Within HSE06, the (110) facet of VMnAl$_2$ in F$\bar{4}$3m, no. 216 (t$_{film}$ = 12.4 Å) (remark: doubtful) is found to have a work function of 4.27 eV.
The (100) facet of BaCoAuP in P4/nmm, no. 129 (t$_{film}$ = 7.6 Å) was studied in r2SCAN, where its work function equals 3.24 eV.
A (100)-oriented slab of CaPd$_4$In$_2$ (thickness ≈ 12 Å, indices referred to the ordered cell, Mg substituted for the outermost Ca) was studied in PBEsol, where its work function equals 4.27 eV.
Within HSE06, the (001) surface of HfTaSi in I4/mmm (14.5 Å film) is found to have a work function of 3.22 eV.
The (010) facet of PtSn$_2$ in P2$_1$/c, no. 14 (t$_{film}$ = 9.9 Å) was studied in r2SCAN+SOC, where its work function equals 4.29 eV.
Within PBEsol, the (100) surface of D022 NbAl3 in I4/mmm (7.6 Å film) is found to have a work function of 4.42 eV.
Within r2SCAN, the (100) surface of Zr4NS in I41md (7.9 Å film) is found to have a work function of 3.22 eV.
Within HSEsol, the (100) facet of HfNb$_2$B$_4$ in Immm, no. 71 (t$_{film}$ = 7.9 Å) is found to have a work function of 4.11 eV.
Within HSE06, a (010)-oriented slab of HfIn$_2$ (around 14 angstroms thick, outermost indium swapped out for cadmium) is found to have a work function of 4.15 eV.
Within AM05, the (110) facet of FeRh$_5$Ga$_4$ in P4/mmm, no. 123 (t$_{film}$ = 6.3 Å) is found to have a work function of 4.64 eV.
The (10$\bar{1}$0) facet of rhombohedral Ni$_3$Se$_2$ (t$_{film}$ = 5.1 Å) was studied in LDA, where its work function equals 4.89 eV.
Within r2SCAN+SOC, the (100) facet of Ta$_2$VRu$_5$ in Pbam, no. 55 (t$_{film}$ = 13.3 Å) is found to have a work function of 4.08 eV.
Within PBEsol, the (110) facet of Hf$_5$NbRh$_4$ in P4/mmm, no. 123 (t$_{film}$ = 7.0 Å) is found to have a work function of 4.21 eV.
The (010) facet of Pd$_6$Ag$_5$Bi in Cmmm, no. 65 (t$_{film}$ = 18.7 Å) was studied in optB88-vdW, where its work function equals 4.94 eV.
Within r2SCAN, the (110) surface of Sc5Ru4Rh in P4/mmm (4.5 Å film) is found to have a work function of 3.57 eV.
Within r2SCAN, the (110) facet of MgAg$_2$TeSe$_4$ in Imma, no. 74 (t$_{film}$ = 8.3 Å) is found to have a work function of 4.85 eV.
The (001) facet of B1 PuSb (t$_{film}$ = 6.2 Å) was studied in HSEsol, where its work function equals 4.44 eV.
Within r2SCAN+SOC, the (11$\bar{2}$0) facet of Hf$_3$RhS$_6$ in R$\bar{3}$, no. 148 (t$_{film}$ = 6.1 Å) is found to have a work function of 4.85 eV.
The (001) facet of Ti$_6$Co$_5$Cu in Immm, no. 71 (t$_{film}$ = 18.8 Å) was studied in PBEsol, where its work function equals 4.11 eV.
The (110) facet of TaRuO$_4$ in I4$_1$md, no. 109 (t$_{film}$ = 7.2 Å) was studied in r2SCAN, where its work function equals 6.19 eV.
A (001)-oriented slab of Ni$_2$Al$_5$ (slab thickness of about 10 Å) was studied in r2SCAN, where its work function equals 4.48 eV.
Within r2SCAN+SOC, the (110) facet of V$_2$Pt$_3$ in I4/mmm, no. 139 (t$_{film}$ = 7.6 Å) is found to have a work function of 4.94 eV.
The (11$\bar{2}$0) facet of V$_2$GaC in P6$_3$/mmc, no. 194 (t$_{film}$ = 4.4 Å) was studied in r2SCAN, where its work function equals 4.20 eV.
Within PBEsol, the (100) facet of La$_2$ScGe$_2$ in P4/mbm, no. 127 (t$_{film}$ = 11.2 Å) is found to have a work function of 2.58 eV.